Computed values

ZrTiSe2Te2 (space group P2/m) was studied in LDA, where its density of states within about 0.2 eV of the Fermi level equals 0.297 states/eV per atom. Within PBEsol, the aluminum zirconium oxide Al2ZrO5 (space group Cmcm, #63) (ε_biax = +1% in the (001) plane) (remark: doubtful: two programs disagree under PBEsol) is found to have a static dielectric constant of 23. HP1-silicon disulfide (at a pressure of 2 GPa) was studied in GLLB-SC, where its computed band gap equals 4.9 eV. the vanadium zinc carbide V6Zn2C (space group I4/mmm, #139) was studied in vdW-DF3-opt1, where its density of states within about 0.2 eV of the Fermi level equals 0.715 states/eV per atom. Within PET-MAD-S 1.6 (machine-learned potential), Mo2SiP (space group Pmn21) is found to have a formation energy of -0.4 eV/atom. Within LDA, MoRu (space group Pmma) is found to have a density of states within about 0.2 eV of the Fermi level of 1.219 states/eV per atom and a mean Fermi velocity of 3.625 10⁵ m/s. Within LDA, LiNbO3-type MgTiO3 (space group R3c) is found to have a mean electron effective mass of 1.84 m_e. Within HSE06, Sn2Si3Ge3 (space group Cm, #8) is found to have a formation energy of 0.1 eV/atom. Within PBEsol, Rb2SeSO5 (space group P1) is found to have an elastic Debye temperature of 170.7 K. Within HSE06, HfTaTi3Ir intermetallic (space group R3m, #160) is found to have a computed band gap of 0.0 eV. NaK2OBr (space group P4/mmm, #123) was studied in GAM (remark: doubtful), where its mean electronic relative permittivity equals 3.042 and its long-wavelength refractive index (mean over directions) equals 1.744. Within r2SCAN, PbAgBaNaSe4 (space group I-4, #82) is found to have a density of 5.497 g/cm³, a mean distance to the nearest neighbour of 2.784 Å, a lattice constant a of 7.521 Å, a lattice constant c of 8.452 Å and a mean distance from the Pb site to its 4 nearest neighbours of 2.650 Å. Within PET-MAD-S 1.6 (machine-learned potential), Ru2Al3 intermetallic (space group I4/mmm, #139) (ε_biax = -4.5% in the (110) plane) is found to have a volume of 13 Å³/atom. Within PBEsol, the sodium scandium selenide NaScSe2 (space group R3m, #160) is found to have a highest zone-centre vibration of the computed cell of 290.6 cm⁻¹. Ga2PSb (space group R3m, #160) (ε_biax = -2.4% in the (0001) plane) was studied in r2SCAN, where its lowest optical phonon at the zone centre (negative if imaginary) equals 40.51 cm⁻¹. Within r2SCAN+SOC, HfZr2Cu intermetallic (space group P4/mmm, #123) (ε_biax = -0.8% in the (001) plane) is found to have a density of states within about 0.2 eV of the Fermi level of 0.695 states/eV per atom, a mean Fermi velocity of 2.803 10⁵ m/s, an energy relative to the unstrained cell of 1.022 meV/atom and a mean in-plane stress, positive in tension of -1.160 GPa.